First-principles data

As measured, the (110) surface of InP (F-43m) has a surface energy of 0.86 J/m² (single crystal, (110) face, indentation bend fracture). With PBEsol, we obtain for a (110) slab of InP (6.2 Å thick layer) a surface energy of 0.75 J/m2.